According to r2SCAN+rVV10, In-substituted m-phase ZrO2 (P21/c) with an In cation fraction of 6.25% and a compensating O-vacancy fraction of 1.56% (Zr30In2O63 SQS supercell, one configuration, matched to the polar phase's (001) plane at 0% biaxial strain, own lowest-energy orientation) has a mean atomic charge of In from Bader analysis of 2.00 e.